| Compound | Space group | Method | Result |
|---|---|---|---|
| PbHfO3 | R3c | r2SCAN+rVV10 | density 10.27 g cm⁻³; energy above the convex hull of competing phases 11 meV/atom; cohesive energy E_c 6.48 eV atom⁻¹ |
| RbMnTaS4 | Ama2 | r2SCAN+rVV10 | maximum spin polarization of the current over all directions 0.0 %; largest altermagnetic band splitting 0.00 eV; average altermagnetic (AM) splitting of opposite-spin bands 0.000 eV; E(lowest non-altermagnetic order) − E(lowest altermagnetic order) -6.2 meV per magnetic atom |
| monoclinic Ba₃Sn₃O₈(OH)₂ | No. 6 | r2SCAN+rVV10 | G-modulus 66 GPa; E-modulus 167 GPa |
| AgHCl3 | Pnma | r2SCAN | volume 22.1 Å³ per atom |